Calculated properties

Crystal; Case; Theory; Remark; a_iso(¹¹⁹Sn) [MHz]; Axial component b of the tin-119 hyperfine tensor (A∥ = A_iso + 2b) [MHz]
rutile SnO2; S_O, charge +1, spin 1/2, about C2v symmetry, nucleus: Sn with 5 O at 1.96 to 2.10 Å and 1 S at 2.40 Å, 2.4 Å from the atom with the most spin, mean of 2 alike; DD-PBE0 on HSE06 geometries; "this charge is never the stable one; the isotropic part lacks core polarization"; 130; 5.41